Calculated properties

SrBeI4 (I41/a), (001) surface / r2SCAN meta-GGA / surface energy γ 0.1 J/m^2